Q: What does r²SCAN give for a Ga atom (bonded to 5 O; to 4 O without the defect; 2.45 Å from the defect) at interstitial H (charge -1; as a hydroxyl; nearest metals Zn at 2.3 Å, Ga at 2.4 Å, Ga at 2.4 Å, In at 2.8 Å and In at 3.2 Å) in a-InGaZnO (In:Ga:Zn = 1:3:2) (remark: not checked against measurements; a learned potential made the glass; metals trap two of the electrons, and in HSE06 such forms are almost never as stable as charge +1; includes a lasting rearrangement of the glass; without the cell's charged background, about 0.2 eV higher per unit of positive charge; with the core hole its sign may differ)?
A: The Ga 1s binding energy shift in the initial-state approximation, relative to the Ga mean in the pristine film is 0.41 eV and the initial-state Ga 1s core-level binding energy shift relative to the same atom in the defect-free structure is 0.19 eV.

Q: What does RPBE give for NbN in Fm-3m (in shear on (110) along [1-10], other stresses relaxed) (remark: not checked against measurements; in r2SCAN the structure is unstable, or nearly so, even before it's strained; earlier instabilities weren't tested)?
A: The engineering shear strain γ at the ideal shear strength is 17.5 %.